First-principles data

Formula & Space group & Case & Method & Defect formation energy [eV] \\
\hline
ZrS$_2$ & No. 12 & neutral vacancy on the Zr sublattice (site 1 of 2), S-rich limit, 36-atom supercell & SevenNet-0 (machine-learned potential) & 2.38 \\